First-principles data

Compound, Symmetry, System, Theory, Remark, Result
CoSi2, Fm-3m, interstitial Ar, PBEsol + defect scattering theory, not checked against measurements; a host atom left its site as it relaxed; may depend on the cell's size, dilute-limit defect resistivity per at.% 21.1 μΩ cm per at.%
Cl occupying the oxygen site in amorphous 10:1:1 In-Ga-Zn oxide, -, averaged over sites, HISS, a learned potential made the glass; not checked against measurements; the sites that gave a value needn't be typical, "energy of reaction of ½Cl2 with the oxygen vacancy of charge 0 to give a filled site of charge +1 (Fermi level at the bottom of the conduction band, negative if energetically favourable) -1.83 eV; energy of reaction of ½Cl2 with the oxygen vacancy of charge +2 to give a filled site of charge +1 (Fermi level at the bottom of the conduction band, negative if energetically favourable) -2.10 eV"
a shorted capacitor of polar (Pca21) ZrO2 (111) between N-ended MoN(0001) electrodes, -, "6 cation planes thick, NiAs-type MoN strained to fit the film, abrupt single-domain model, polarization counted from cubic fluorite", r²SCAN+rVV10, the same calculation in HSE06 missed its lab check; an electrode reconstructed; the film became distorted at an interface, electron Schottky barrier height with polarization pointing away from the interface 2.95 eV; electron SBH at the interface on the head side of the polarization vector 2.64 eV; p-type Schottky barrier with polarisation pointing away from the interface 1.46 eV; p-type Schottky barrier with polarisation pointing towards the interface 1.78 eV
Cr on the Al site at the 180° domain boundary on the (10-10) plane in wurtzite AlN, -, "zigzag inversion domain boundary (IDB*), charge state q = 0, one defect per 93 Å² of wall", PBEsol on r²SCAN+rVV10 geometries, not checked against measurements, "binding energy of the defect to the domain wall, positive for attraction 0.242 eV; magnitude of the defect energy difference between the two domains 0.000 eV"
amorphous InGaZnO4 generated with a cooling rate of 270 K/ps, -, "O atom (bonded to 3 In at 2.09 to 2.23 Å), defect-free, melt-quenched sample 4", r²SCAN with semicore states, such values missed their lab check; a learned potential made the glass, C_Q (e²qQ/h) of ¹⁷O 3.67 MHz
CH3I on W(110), -, -, detailed balance with unit sticking on rev-vdW-DF2, this method missed its lab check on binding energies, log10(kd/s⁻¹) for desorption at 200 °C 2.7; log10(kd/s⁻¹) for desorption at 300 °C 4.8; log10(kd/s⁻¹) for desorption at 400 °C 6.3
reaction Al(acac)(CH3)2* → Al(CH3)2* + acac* on Al-terminated θ-CuAl2(001), -, acac: acetylacetonate, r²SCAN+rVV10//rev-vdW-DF2, the same calculation in rev-vdW-DF2 missed its lab check, activation energy from the adsorbed reactant 0.80 eV; apparent activation energy relative to the gas-phase reactant -1.19 eV
otherwise H-covered Si(001)-2×1 under −3.0% in-plane strain, -, "reaction Cl* + H* → HCl(g) (recombinative desorption) at neighbouring atoms of two dimers in one row (Si-Cl and Si-H), lateral cell area of 2.22 nm²", HSE06-D3(BJ)//r²SCAN+rVV10 with a ωB97M-V cluster correction, "not checked against measurements; a state with two lone dangling bonds may have a lower, spin-polarized form", "reaction energy to the adsorbed products, before desorption 3.10 eV"
reaction Mo(EtCp)* + O* → Mo* + cyclo[C(CH2CH3)(O)CHCHCHCH]* on Mo(110), -, -, harmonic transition-state theory on r²SCAN+rVV10//rev-vdW-DF2, "the same calculation in rev-vdW-DF2 missed its lab check on barriers; a lower path, on which other bonds change too, may exist", "log10 of the forward reaction rate per site in s⁻¹ at unit coverages and 200 °C -17.4; log10 of the forward reaction rate per site in s⁻¹ at unit coverages and 300 °C -12.0; log10 of the forward reaction rate per site in s⁻¹ at unit coverages and 400 °C -8.2; lg(k_rev/s⁻¹) at 300 °C, site-normalised, unit coverages 3.4"
a-InGaO (In:Ga = 3:1), -, "In atom (bonded to 5 O at 2.11 to 2.18 Å), defect-free, melt-quenched sample 2", HSE06 on r²SCAN geometries, "such values missed their lab check, which had only other elements; a learned potential made the glass; the sign means little, as η is near 1", ¹¹⁵In quadrupolar coupling constant C_Q -196 MHz
Si2H6* → SiH3SiH2* + H* on Rh(111) already carrying 6.0 × 10¹⁴ Cl adatoms/cm², -, lateral cell area: 1.01 nm², harmonic transition-state theory on RPBE//rev-vdW-DF2, "it may split as it lands; the saddle has no imaginary mode on a rigid slab; the saddle is mainly another motion than the bond's breaking; the reactant is unbound in this method, so this means little", "200 °C forward rate constant, log10(k/s⁻¹) 10.0; 300 °C forward rate constant, log10(k/s⁻¹) 10.3; 400 °C forward rate constant, log10(k/s⁻¹) 10.5"
Si-terminated TaSi2(10-12) slab carrying adsorbed Ta((CH3)3CN), -, -, rev-vdW-DF2, -, net adsorbate charge (Bader partitioning of the electron density) -0.29 e; change in work function due to adsorption of one adsorbate per 1.53 nm² -1.11 eV; highest adsorbate normal-mode frequency (harmonic approximation) 3011 cm⁻¹
Ge–H cleavage reaction of GeF3-H with HF2⁻ in water, -, "with 3 extra explicit water molecules and 1 M etchant, via an associative route", DLPNO-CCSD(T)/CBS//B3LYP-D4 plus ωB97M-V/SMD solvation, this method missed its lab check; ωB97M-V's barriers for Ge and SiGe are far above those from measured etch rates, "overall free-energy barrier ΔG‡ (25 °C, largest climb from the reactants or any earlier minimum) 69.3 kJ/mol; log10 of the per-bond transition state theory rate in s⁻¹ at 25 °C in 1 M etchant 0.7"
C2* decomposition to 2 C* over Al3Sc(111) with mixed Al–Sc termination, -, -, harmonic transition-state theory on RPBE//rev-vdW-DF2, the surface itself rearranges, "200 °C forward rate constant, log10(k/s⁻¹) -1.8; 300 °C forward rate constant, log10(k/s⁻¹) 0.8; 400 °C forward rate constant, log10(k/s⁻¹) 2.7"
gaseous BMe, -, name: methylboron, r²SCAN-D4//ωB97X-D3(BJ), -, adiabatic ionization potential 8.35 eV
gaseous GeCl(NMe2)2, -, name: chlorobis(dimethylamido)germanium, binary-encounter-Bethe (BEB) theory on Hartree-Fock orbitals with an ωB97M-V threshold, not checked against measurements; its ionization threshold is unsure, electron-impact ionisation rate coefficient for Maxwellian electrons at kT = 2 eV 6.2e-16 m³/s; electron-impact ionisation rate coefficient for Maxwellian electrons at kT = 3 eV 4.5e-15 m³/s; electron-impact ionisation rate coefficient for Maxwellian electrons at kT = 5 eV 2.8e-14 m³/s; electron-impact ionisation rate coefficient for Maxwellian electrons at kT = 10 eV 1.4e-13 m³/s
gaseous SnCl3(SMe), -, name: trichloro(methanethiolato)tin, binary-encounter-Bethe (BEB) theory on Hartree-Fock orbitals with an ωB97M-V threshold, not checked against measurements, 70 eV total electron ionisation (EI) cross-section 18.2 Å²; 100 eV total electron ionisation (EI) cross-section 17.4 Å²; 200 eV total electron ionisation (EI) cross-section 13.3 Å²; 500 eV total electron ionisation (EI) cross-section 7.59 Å²; 1000 eV total electron ionisation (EI) cross-section 4.54 Å²
PbTiO3 with the perovskite structure, -, "(001) thin film at a biaxial misfit strain of 0%, Amm2 symmetry, a ≤ b in pseudocubic notation", r²SCAN+rVV10, not checked against measurements, lattice parameter a 3.986 angstrom; b lattice parameter 3.986 angstrom; c-axis length 3.895 angstrom; volume per formula unit 61.89 Å³; mean interoctahedral B–X–B bond angle 167.7 degrees
pristine RuAl(110), -, "Cl atom (in Cl4Ta; bonded to Ta, and to Ru of the surface) of reacted TaCl5 (split into Cl4Ta (on Al and Ru) and Cl (on Al and Ru)), adsorbate coverage of 1.00 per nm²", RPBE ΔSCF on r²SCAN+rVV10 geometries, "its lab check passed, but had no case like this; other products may be lower", "EB(Cl 2p3/2) (EF = 0, calibrated to one experimental line) 198.85 eV"
the aqueous cleavage of the Si-N bond of Si(OH)3-NH2 (a cluster model of silicon nitride) by HF2⁻, -, "3 further explicit waters, etchant at 1 mol/L, associative path", r²SCAN-D4/SMD//B3LYP-D4, this method missed its lab check; the change with temperature is unreliable; ωB97M-V's Si-N barriers are far below those from measured etch rates, log10 of the per-bond transition state theory rate in s⁻¹ at 80 °C in 1 M etchant 8.7
monoclinic (P21/c) Hf0.5Zr0.5O2 with La on 6.25% of the cation sites and compensating vacancies on 1.56% of the O sites, -, "clamped to the polar phase's (111) plane at -3% biaxial strain, in its own lowest orientation, one quasi-random Hf15Zr15La2O63 cell", DFT (PBEsol), not checked against measurements, short lattice constant of the pseudocubic cell 5.100 angstrom; bpc (apc ≤ bpc ≤ cpc) 5.153 angstrom; longest pseudocubic axis 5.264 angstrom
bare Ru(0001) surface, -, "(1-ethyl-1,4-cyclohexadiene)(ethylbenzene)ruthenium adsorbed on a full inhibitor layer of trimethoxy(propyl)silane (bound by Si(nPr)(OMe)3 → SiC6H15O3* + ½ H2; 1.9 per nm²), slab cell with a surface area of 1.57 nm²", r²SCAN+rVV10, -, "d_min(H_molecule–H_inhibitor) 2.15 angstrom; vertical position of the precursor's Ru atom relative to the topmost non-hydrogen atom of the unperturbed layer, positive above 1.7 angstrom; adsorbate net charge from Bader analysis 0.01 e"
a-In–Ga–Zn–O with cation ratio In:Ga:Zn = 4:1:1, -, "O atom (bonded to 2 In and 1 Ga; to 2 In, 1 Ga and 1 Zn without the defect; 2.47 Å from the defect) at an O vacancy holding two H (charge +2; as one H on metal and a hydroxyl; the missing O was bonded to 3 In and 1 Ga; nearest metals In at 2.2 Å, In at 2.2 Å, In at 2.3 Å, Ga at 2.4 Å and In at 3.1 Å)", DFT (r2SCAN), such values missed their lab check; a learned potential made the glass, C_Q (e²qQ/h) of ¹⁷O 4.83 MHz; asymmetry ηQ of the quadrupole coupling tensor 0.29
oxidative addition reaction Rh(CH2CHCH2)(CO)2 + NH3 → RhH(CH2CHCH2)(NH2)(CO)2 in the gas phase, -, -, CCSD(T)//ωB97X-D3(BJ), "the same calculation in ωB97M-V missed its lab check on transition metals' reaction enthalpies; a species has a lower, rearranged form", heat of reaction ΔH at 298 K 114.6 kJ/mol